First-principles data

compound  case  theory  remark  result
a-SiO2 functionalized with OH at 4.1 groups/nm²  surface Si atom (bonded to 3 O, and to Si of the adsorbate; 1.5 Å below the adsorbate-free surface's top heavy atom) beside reacted SiF2 (inserted into a surface Si-O bond), surface coverage 0.69 nm⁻²  r2SCAN ΔSCF on r2SCAN+rVV10 geometries  its lab check passed, but had no case like this; one small patch, and a learned potential made the glass; the surface is metastable, as it has a lower form; other products may be lower  Si 2p3/2 core ionization energy (relative to the vacuum level of the surface with no adsorbate, calibrated using one experimental peak) 107.97 eV; Si 2p3/2 core-level shift with respect to the substrate line -0.89 eV; initial-state contribution to the Si 2p3/2 core-level shift relative to the substrate peak -0.73 eV; core-hole screening contribution to the Si 2p3/2 BE shift relative to the substrate signal -0.16 eV
bare Si(100), with buckled dimers (p(2×2))  surface Si atom (bonded to 3 Si, and to O of the adsorbate; 0.4 Å below the adsorbate-free surface's top heavy atom) beside intact adsorbed CO2, coverage 0.85 per nm²  r2SCAN ΔSCF on r2SCAN+rVV10 geometries  -  Si 2p3/2 core ionization energy (relative to the vacuum level of the surface with no adsorbate, calibrated using one experimental peak) 104.72 eV; Si 2p3/2 core-level shift with respect to the substrate line 0.48 eV; initial-state contribution to the Si 2p3/2 core-level shift relative to the substrate peak 0.26 eV; core-hole screening contribution to the Si 2p3/2 BE shift relative to the substrate signal 0.22 eV
pristine RuAl (110) facet  Si atom (in C4H11NSi; bonded to H and N, and to 2 Ru and Al of the surface) of reacted SiH3(NEt2) (split into C4H11NSi (on Al and Ru) and 2 × H (on Ru)), surface coverage 1.00 nm⁻²  PBEsol ΔSCF on r2SCAN+rVV10 geometries  its lab check passed, but had no case like this; other products may be lower  E_B(Si 2p3/2) (E_F = 0, calibrated to one experimental line) 99.40 eV
bare (0001) β-Si3N4  surface Si atom (bonded to 3 N, and to N of the adsorbate; 0.3 Å below the adsorbate-free surface's top heavy atom) beside intact adsorbed aniline, surface coverage 0.67 nm⁻²  HSE06 ΔSCF on r2SCAN+rVV10 geometries  its lab check passed, but had no case like this; the surface is metastable, as it has a lower form  Si 2p3/2 core ionization energy (relative to the vacuum level of the surface with no adsorbate, calibrated using one experimental peak) 106.96 eV; Si 2p3/2 core-level shift with respect to the substrate line 0.15 eV
(111)-oriented CoSi2 with a bare surface ending in the atomic planes Si, Co, Si  Si atom (in C4H12NSi; bonded to 2 H and N, and to Co of the surface) of reacted SiH3(NEt2) (split into C4H12NSi (on Co and Si) and H (on Co and Si)), surface coverage 0.91 nm⁻²  RPBE ΔSCF on r2SCAN+rVV10 geometries  its lab check passed, but had no case like this; other products may be lower  E_B(Si 2p3/2) (E_F = 0, calibrated to one experimental line) 100.18 eV; Si 2p3/2 core-level shift with respect to the substrate line 0.68 eV
bare amorphous InGaZnO4  Si atom (in C2H8NSi; bonded to 2 H and N, and to O of the surface) of reacted SiH3(NMe2) (split into C2H8NSi (on O and Zn) and H (on Ga)), coverage 0.86 per nm²  PBEsol ΔSCF on r2SCAN+rVV10 geometries  its lab check passed, but had no case like this; one small patch, and a learned potential made the glass; other products may be lower  Si 2p3/2 core ionization energy (relative to the vacuum level of the surface with no adsorbate, calibrated using one experimental peak) 107.37 eV
4H-SiC(0001), with one H on each top Si atom  Si atom (in C3H9Si; bonded to 3 C, and to Si of the surface) of the adsorbed product of the step Si-H* + SiMe3(NMe2) → Si-SiMe3* + HNMe2, coverage 1.02 per nm²  HSE06 ΔSCF on r2SCAN+rVV10 geometries  its lab check passed, but had no case like this; the product may have lower forms  Si 2p3/2 core ionization energy (relative to the vacuum level of the surface with no adsorbate, calibrated using one experimental peak) 104.89 eV; Si 2p3/2 core-level shift with respect to the substrate line -0.75 eV
gaseous (dimethylamino)trimethylsilane (SiMe3(NMe2))  Si atom (bonded to N and 3 C), in the isolated-molecule limit  PBEsol ΔSCF on r2SCAN+rVV10 geometries  -  Si 2p3/2 XPS binding energy on the vacuum scale with single-line experimental calibration 105.86 eV; Si 2p3/2 core-level shift with respect to Si bound to 4 H atoms in gaseous SiH4 -1.24 eV
(0001)-oriented α-Al2O3 with its surface hydroxylated to 15.3 bridging OH per nm²  Si atom (in SiH3; bonded to 3 H, and to O of the surface) of the adsorbed product of the step O-H* + Si2H6 → O-SiH3* + SiH4, surface coverage 0.73 nm⁻²  r2SCAN ΔSCF on r2SCAN+rVV10 geometries  its lab check passed, but had no case like this; the product may have lower forms  Si 2p3/2 core ionization energy (relative to the vacuum level of the surface with no adsorbate, calibrated using one experimental peak) 105.59 eV
bare NiSi(010), in the setting Pnma, whose b is the shortest axis  surface Si atom (bonded to 4 Ni and Si, and to C of the adsorbate; 0.1 Å above the adsorbate-free surface's top heavy atom; one of 2 alike) beside reacted RuCp2 (rearranged), coverage 0.89 per nm²  RPBE ΔSCF on r2SCAN+rVV10 geometries  its lab check passed, but had no case like this; the thin slab distorts; the surface is metastable, as it has a lower form; other products may be lower  E_B(Si 2p3/2) (E_F = 0, calibrated to one experimental line) 99.39 eV; Si 2p3/2 core-level shift with respect to the substrate line -0.29 eV
gaseous dichlorosilane (SiH2Cl2)  Si atom (bonded to 2 H and 2 Cl), isolated molecule  PBEsol ΔSCF on r2SCAN+rVV10 geometries  -  Si 2p3/2 XPS binding energy on the vacuum scale with single-line experimental calibration 108.74 eV; Si 2p3/2 core-level shift with respect to Si bound to 4 H atoms in gaseous SiH4 1.64 eV
Si0.5Ge0.5(100)-(2×1), with one H on each dimer atom  surface Si atom (bonded to H, Si and Ge, and to Br of the adsorbate; level with the adsorbate-free surface's top heavy atom) beside reacted Br2 (split into Br (on Ge) and Br (on Si)), coverage 0.82 per nm²  HSE06 ΔSCF on r2SCAN+rVV10 geometries  its lab check passed, but had no case like this; one random arrangement of the alloy; other products may be lower  Si 2p3/2 core ionization energy (relative to the vacuum level of the surface with no adsorbate, calibrated using one experimental peak) 104.95 eV; Si 2p3/2 core-level shift with respect to the substrate line 0.95 eV
clean (111) surface of iridium  Si atom (in C4H10NSi; bonded to N, and to 3 Ir of the surface) of reacted SiH3(NEt2) (split into C4H10NSi (on Ir) and 3 × H (on Ir)), surface coverage 0.98 nm⁻²  r2SCAN ΔSCF on r2SCAN+rVV10 geometries  its lab check passed, but had no case like this; other products may be lower  E_B(Si 2p3/2) (E_F = 0, calibrated to one experimental line) 99.74 eV
pristine TiN (100) facet  Si atom (in Cl2HSi; bonded to H and 2 Cl, and to Ti of the surface) of reacted SiHCl3 (split into Cl2HSi (on Ti) and Cl (on Ti)), surface coverage 0.86 nm⁻²  r2SCAN ΔSCF on r2SCAN+rVV10 geometries  its lab check passed, but had no case like this; other products may be lower  E_B(Si 2p3/2) (E_F = 0, calibrated to one experimental line) 101.20 eV
gaseous diiodosilane (SiH2I2)  Si atom (bonded to 2 H and 2 I), in the isolated-molecule limit  r2SCAN ΔSCF on r2SCAN+rVV10 geometries  -  Si 2p3/2 XPS binding energy on the vacuum scale with single-line experimental calibration 108.02 eV; Si 2p3/2 core-level shift with respect to Si bound to 4 H atoms in gaseous SiH4 0.92 eV; initial-state Si 2p3/2 chemical shift referenced to Si bonded to 4 H atoms in the free SiH4 molecule 1.95 eV; final-state contribution to the Si 2p3/2 core-level shift relative to Si bonded to 4 H in gas-phase SiH4 -1.03 eV
clean (110) surface of tungsten  Si atom (in C5H16NSi2; bonded to N and 2 C, and to 2 W of the surface) of reacted SiMe3(NHSiMe3) (split into C5H16NSi2 (on W) and CH3 (on W)), surface coverage 0.88 nm⁻²  RPBE ΔSCF on r2SCAN+rVV10 geometries  its lab check passed, but had no case like this; other products may be lower  E_B(Si 2p3/2) (E_F = 0, calibrated to one experimental line) 100.28 eV
clean (111) surface of rhodium  Si atom (bonded to 4 Cl) of intact adsorbed SiCl4, surface coverage 1.01 nm⁻²  RPBE ΔSCF on r2SCAN+rVV10 geometries  its lab check passed, but had no case like this; at best metastable, as a reacted form is lower  E_B(Si 2p3/2) (E_F = 0, calibrated to one experimental line) 103.18 eV
clean (0001) surface of cobalt  Si atom (in C6H18N3Si; bonded to 3 N, and to 3 Co of the surface) of reacted SiH(NMe2)3 (split into C6H18N3Si (on Co) and H (on Co)), surface coverage 1.19 nm⁻²  r2SCAN ΔSCF on r2SCAN+rVV10 geometries  its lab check passed, but had no case like this; other products may be lower  E_B(Si 2p3/2) (E_F = 0, calibrated to one experimental line) 100.61 eV
bare C54-phase TiSi2(001)  Si atom (bonded to H, and to 2 Si and 2 Ti of the surface) of intact adsorbed Si2H6, surface coverage 0.64 nm⁻²  PBEsol ΔSCF on r2SCAN+rVV10 geometries  its lab check passed, but had no case like this; the thin slab distorts; the surface is metastable, as it has a lower form; partly dissociated, with a bond stretched by over 18%; at best metastable, as a reacted form is lower  E_B(Si 2p3/2) (E_F = 0, calibrated to one experimental line) 99.90 eV; Si 2p3/2 core-level shift with respect to the substrate line 0.74 eV